r2SCAN meta-GGA predicts that TaP (space group I41md, No. 109) (+3% biaxial strain in the (100) plane, other dimensions held) (remark: doubtful: two programs disagree under PBEsol) has a k at 589 nm of 2.235.

DFT (PBEsol) predicts that Hg3BeS2Se2 (space group Cmm2, No. 35) (remark: doubtful: two programs disagree under PBEsol) has a k at 589 nm of 1.018.

r2SCAN meta-GGA gives ZrTa2Ti3Ge2Si (space group Amm2) (remark: doubtful: two programs disagree under PBEsol) a k at 589 nm of 3.838.

GW (G0W0@PBE) gives GeAsS3 (space group C2/m, No. 12) (remark: doubtful) a k at 589 nm of 0.000.

DFT (PBEsol) gives Rb2HgF6 (space group Fm-3m, No. 225) (remark: doubtful: two programs disagree under PBEsol) a k at 589 nm of 0.361.

DFT (PBEsol) predicts that BeAg2GeS4 (space group I-4, No. 82) (remark: doubtful: two programs disagree under PBEsol) has a k at 589 nm of 0.383.

rev-vdW-DF2 gives Pb3CdSe4 (space group Amm2) (at 1 GPa) (remark: doubtful) a k at 589 nm of 2.289.

r²SCAN+rVV10 predicts that SnSi5C2 (space group Pmm2, No. 25) (+5.4% shear strain between [010] and [100]) (remark: doubtful) has a k at 589 nm of 3.672.

r2SCAN meta-GGA predicts that V4GaGe (space group P4/mmm, No. 123) (remark: doubtful: two programs disagree under PBEsol) has a k at 589 nm of 3.049.

DFT (PBEsol) predicts that chalcopyrite AgGaSe2 (remark: doubtful: two programs disagree under PBEsol) has a k at 589 nm of 1.037.

DFT (PBEsol) gives MgHg3Se2Te2 (space group Cmm2, No. 35) (remark: doubtful) a k at 589 nm of 1.350.

r²SCAN+D3(BJ) gives Lu2S3 (space group Pnma, No. 62) (on the lattice of Sb2S3) (remark: doubtful) a k at 589 nm of 0.029.

r2SCAN meta-GGA gives In2GaP2As (space group Immm) (at 10 GPa) (remark: doubtful) a k at 589 nm of 1.262.

PBE0 gives HfZrSnS3Se3 (space group Cm, No. 8) (on the lattice of HfZrTiS3Se3) (remark: doubtful) a k at 589 nm of 0.038.

TPSSh predicts that Zn8SeTe7 (space group Pmm2, No. 25) (remark: doubtful) has a k at 589 nm of 0.058 and a k at 193 nm of 2.167.

DFT (PBEsol) predicts that Sc3SnN2 (space group P63/mmc) (at 6 GPa) (remark: doubtful) has a k at 589 nm of 3.085.

DFT (PBEsol) gives HfTa4C3N (space group Cm, No. 8) (+1% uniaxial strain along [100]) (remark: doubtful: two programs disagree under PBEsol) a k at 589 nm of 3.664 and a k at 193 nm of 1.946.

DSH predicts that Na2TeF6 (space group P-31m, No. 162) (P-31m order with 33% unlike pairs) has a k at 589 nm of 0.000.

r2SCAN meta-GGA gives Pt2Ni (space group P-3m1, No. 164) (remark: doubtful: two programs disagree under PBEsol) a k at 589 nm of 4.306.

SG4 gives CaYPd4Si2P2 (space group P4mm, No. 99) (+3% uniaxial strain along [110]) (remark: doubtful) a k at 589 nm of 2.614.

DFT (PBEsol) gives TiCoSi (space group Pnma, No. 62) (remark: doubtful: two programs disagree under PBEsol) a k at 589 nm of 3.480.

DFT (PBEsol) gives Ti3Ta5 (space group P4/mmm, No. 123) (remark: doubtful) a k at 589 nm of 2.466.

HSE06 hybrid DFT predicts that W3MoO12 (space group I4mm, No. 107) (+1.2% uniaxial strain along [100]) (remark: doubtful) has a k at 589 nm of 0.015.

DFT (PBEsol) gives Mo4SiC2P (space group P-6m2, No. 187) (remark: doubtful: two programs disagree under PBEsol) a k at 589 nm of 4.115.